DFT results

* amorphous Al2O3 with 7.2 OH per 100 Å² of surface, H2 adsorbed on a full inhibitor layer of methanesulfonic acid (bound by MeSO3H + OH* → CH3SO3* + H2O; 3.6 per nm²), 1.11 nm² surface unit cell: rev-vdW-DF2//r2SCAN+rVV10 (remark: r2SCAN+rVV10 missed its lab check on layers' densities and losses; one patch of a glass that a learned potential made; the reference surface relaxed to a lower form; the slab has a lower form) molecular adsorption energy (negative if bound) -0.08 eV
* α-cristobalite SiO2(101) with a surface Si-H density of 4.9 nm⁻², (dimethylamino)trimethylsilane adsorbed, 1.63 nm² surface unit cell: HSE06-D3(BJ)//r2SCAN+rVV10 (remark: not checked against measurements) molecular adsorption energy (negative if bound) -0.52 eV
* bare Mo(110), bis(ethylcyclopentadienyl)ruthenium adsorbed on a full inhibitor layer of butanethiol (bound by BuSH → C4H9S* + ½ H2; 5.9 per nm²), less one molecule per cell,, 1.54 nm² cell: rev-vdW-DF2//r2SCAN+rVV10 (remark: not checked against measurements) molecular adsorption energy (negative if bound) -0.62 eV
* clean (100)-oriented TiN surface, tetrakis(dimethylamido)hafnium adsorbed on a full inhibitor layer of butanal (bound by butanal → C4H7O* + ½ H2; 5.6 per nm²), less one molecule per cell,, 1.78 nm² surface unit cell: r2SCAN+rVV10 (remark: not checked against measurements) molecular adsorption energy (negative if bound) -0.84 eV
* clean tungsten (110) surface, HfCl4 adsorbed on a full inhibitor layer of butanoic acid (bound by nPrCOOH → C4H7O* + O* + ½ H2; 4.0 per nm²), 1.48 nm² surface unit cell: rev-vdW-DF2//r2SCAN+rVV10 (remark: not checked against measurements) molecular adsorption energy (negative if bound) -0.91 eV
* β-phase Si3N4(0001) covered by 6.0 OH and 6.0 NH per nm², (ethylcyclopentadienyl)(pyrrolyl)ruthenium adsorbed, 1.50 nm² surface unit cell: rev-vdW-DF2//r2SCAN+rVV10 (remark: not checked against measurements; the slab has a lower form) molecular adsorption energy (negative if bound) -0.98 eV
* bare Ru(0001), HfI4 adsorbed on a full inhibitor layer of (dimethylamino)trimethylsilane (bound by SiMe3(NMe2) → SiC5H14N* + ½ H2; 1.9 per nm²), 1.57 nm² cell: optB88-vdW//r2SCAN+rVV10 (remark: not checked against measurements) molecular adsorption energy (negative if bound) -0.54 eV
* 2×1-reconstructed Si(100) with both atoms of each dimer terminated by one H apiece, acetic acid adsorbed, 1.18 nm² surface unit cell: rev-vdW-DF2//r2SCAN+rVV10 (remark: not checked against measurements) molecular adsorption energy (negative if bound) -0.32 eV
* amorphous HfO2 with 6.7 OH per 100 Å² of surface, (cyclopentadienyl)tris(dimethylamido)hafnium adsorbed on a full inhibitor layer of trichloro(propyl)silane (bound by Si(nPr)Cl3 + H* → SiC3H7Cl2* + HCl; 2.5 per nm²), 1.19 nm² surface unit cell: HSE06-D3(BJ)//r2SCAN+rVV10 (remark: not checked against measurements; one patch of a glass that a learned potential made) molecular adsorption energy (negative if bound) -0.90 eV
* hydroxylated ZrO2(-111) in the monoclinic phase, with 4.5 bridging OH/nm², MoOF4 adsorbed, 1.33 nm² surface unit cell: ωB97M-V//r2SCAN+rVV10 (remark: not checked against measurements; includes a rearrangement of the surface) molecular adsorption energy (negative if bound) -3.14 eV
* clean copper (111) surface, hexafluoroacetylacetone (enol) adsorbed, 0.88 nm² surface unit cell: optB88-vdW//r2SCAN+rVV10 (remark: not checked against measurements) molecular adsorption energy (negative if bound) -0.27 eV
* clean platinum (111) surface, MoO2Cl2 adsorbed on a full inhibitor layer of aniline (bound by aniline → aniline*; 1.8 per nm²), less one molecule per cell,, 1.67 nm² surface unit cell: r2SCAN+rVV10 (remark: not checked against measurements) molecular adsorption energy (negative if bound) -2.08 eV